{"compound": "reaction Ru(PF3)5(g) + 5 (CH3)3CNH2(g) → Ru(s) + 5 CH3CCH(g) + 5 HCN(g) + 5 PH3(g) + 15 HF(g)", "method": "RPBE//rev-vdW-DF2", "remark": "this method missed its lab check, putting depositions too far uphill", "ZPE-uncorrected reaction energy (electronic energies only) [eV]": 30.88, "ΔG at 200 °C with each gas at 1 bar [eV]": 10.01, "ΔG at 300 °C with each gas at 1 bar [eV]": 6.28, "ΔG at 400 °C with each gas at 1 bar [eV]": 2.56}
{"compound": "reaction Ni(tmeda)Cl2(g) + 5/2 SiH3CH3(g) → NiSi2(s) + tmeda(g) + 1/2 SiCl4(g) + 5/2 H2(g) + 5/2 CH4(g)", "system": "tmeda: tetramethylethylenediamine", "method": "RPBE//rev-vdW-DF2", "remark": "this method missed its lab check, putting depositions too far uphill", "ZPE-uncorrected reaction energy (electronic energies only) [eV]": -2.82, "ΔG at 200 °C with each gas at 1 bar [eV]": -4.48, "ΔG at 300 °C with each gas at 1 bar [eV]": -4.80, "ΔG at 400 °C with each gas at 1 bar [eV]": -5.13}
{"compound": "reaction Mo(N(CH3)2)4(g) + 2 SiH4(g) → MoSi2(s) + 4 CH3NCH2(g) + 6 H2(g)", "method": "RPBE//rev-vdW-DF2", "remark": "this method missed its lab check, putting depositions too far uphill", "ZPE-uncorrected reaction energy (electronic energies only) [eV]": 0.94, "ΔG at 200 °C with each gas at 1 bar [eV]": -4.23, "ΔG at 300 °C with each gas at 1 bar [eV]": -5.14, "ΔG at 400 °C with each gas at 1 bar [eV]": -6.07}
{"compound": "the reaction CoCp(CO)2(g) + 6 SiH2Cl2(g) → CoSi2(s) + 4 SiHCl3(g) + 5/2 C2H2(g) + 2 CO(g) + 4 H2(g)", "method": "r2SCAN+rVV10//rev-vdW-DF2", "remark": "this method missed its lab check, putting depositions too far uphill", "ZPE-uncorrected reaction energy (electronic energies only) [eV]": 5.40, "ΔG at 200 °C with each gas at 1 bar [eV]": 1.63, "ΔG at 300 °C with each gas at 1 bar [eV]": 0.94, "ΔG at 400 °C with each gas at 1 bar [eV]": 0.24}
{"compound": "reaction Co(Me-amd)2(g) + Al(C2H5)3(g) → CoAl(s) + 2 CH3CN(g) + 4 C2H4(g) + 2 HCN(g) + 9/2 H2(g)", "system": "Me-amd: N,N'-dimethylacetamidinate", "method": "optB88-vdW//rev-vdW-DF2", "remark": "this method missed its lab check, putting depositions too far uphill", "ZPE-uncorrected reaction energy (electronic energies only) [eV]": 6.27, "ΔG at 200 °C with each gas at 1 bar [eV]": -1.84, "ΔG at 300 °C with each gas at 1 bar [eV]": -3.24, "ΔG at 400 °C with each gas at 1 bar [eV]": -4.63}
{"compound": "reaction chd(g) → 4 C(s) + 2 CH4(g)", "system": "chd: 1,3-cyclohexadiene", "method": "RPBE//rev-vdW-DF2", "remark": "not checked against measurements", "ZPE-uncorrected reaction energy (electronic energies only) [eV]": -2.14, "ΔG at 200 °C with each gas at 1 bar [eV]": -2.71, "ΔG at 300 °C with each gas at 1 bar [eV]": -2.81, "ΔG at 400 °C with each gas at 1 bar [eV]": -2.91}
{"compound": "reaction Ti(N(CH3)2)4(g) + 2 SiH4(g) → TiSi2(s) + 4 CH3NCH2(g) + 6 H2(g)", "method": "optB88-vdW//rev-vdW-DF2", "remark": "this method missed its lab check, putting depositions too far uphill", "ZPE-uncorrected reaction energy (electronic energies only) [eV]": 5.04, "ΔG at 200 °C with each gas at 1 bar [eV]": -0.04, "ΔG at 300 °C with each gas at 1 bar [eV]": -0.94, "ΔG at 400 °C with each gas at 1 bar [eV]": -1.85}
{"compound": "reaction MoO2F2(g) + 8/3 BH3(g) → Mo(s) + 2/3 BF3(g) + 2 BH2OH(g) + H2(g)", "method": "RPBE//rev-vdW-DF2", "remark": "this method missed its lab check, putting depositions too far uphill", "ZPE-uncorrected reaction energy (electronic energies only) [eV]": -4.42, "ΔG at 200 °C with each gas at 1 bar [eV]": -4.05, "ΔG at 300 °C with each gas at 1 bar [eV]": -4.02, "ΔG at 400 °C with each gas at 1 bar [eV]": -3.99}
{"compound": "reaction IrCp(CO)2(g) + 4 AlH(CH3)2(g) → IrAl(s) + AlCp(g) + 2 Al(CH3)3(g) + 2 CO(g) + H2(g) + 2 CH4(g)", "method": "RPBE//rev-vdW-DF2", "remark": "this method missed its lab check, putting depositions too far uphill", "ZPE-uncorrected reaction energy (electronic energies only) [eV]": -2.93, "ΔG at 200 °C with each gas at 1 bar [eV]": -4.13, "ΔG at 300 °C with each gas at 1 bar [eV]": -4.41, "ΔG at 400 °C with each gas at 1 bar [eV]": -4.67}
{"compound": "the reaction Rh(CH2CHCH2)3(g) + 3/4 CH3CH2OH(g) → Rh(s) + 3 CH3CHCH2(g) + 3/4 CH2CO(g)", "method": "rev-vdW-DF2", "remark": "this method missed its lab check, putting depositions too far uphill", "ZPE-uncorrected reaction energy (electronic energies only) [eV]": -0.30, "ΔG at 200 °C with each gas at 1 bar [eV]": -2.25, "ΔG at 300 °C with each gas at 1 bar [eV]": -2.62, "ΔG at 400 °C with each gas at 1 bar [eV]": -2.99}
{"compound": "reaction Ir(cod)Cp(g) + 13 HCOOH(g) → Ir(s) + 26 CO(g) + 43/2 H2(g)", "system": "cod: 1,5-cyclooctadiene", "method": "rev-vdW-DF2", "remark": "this method missed its lab check, putting depositions too far uphill", "ZPE-uncorrected reaction energy (electronic energies only) [eV]": 31.63, "ΔG at 200 °C with each gas at 1 bar [eV]": 3.59, "ΔG at 300 °C with each gas at 1 bar [eV]": -1.09, "ΔG at 400 °C with each gas at 1 bar [eV]": -5.80}
{"compound": "reaction Ru(C6H6)(chd)(g) + 6 Al(C2H5)3(g) → RuAl6(s) + 2 C6H6(g) + 17/2 C2H4(g) + 19/2 C2H6(g) + 1/2 H2(g)", "system": "chd: 1,3-cyclohexadiene", "method": "rev-vdW-DF2", "remark": "this method missed its lab check, putting depositions too far uphill", "ZPE-uncorrected reaction energy (electronic energies only) [eV]": -2.91, "ΔG at 200 °C with each gas at 1 bar [eV]": -11.29, "ΔG at 300 °C with each gas at 1 bar [eV]": -12.92, "ΔG at 400 °C with each gas at 1 bar [eV]": -14.51}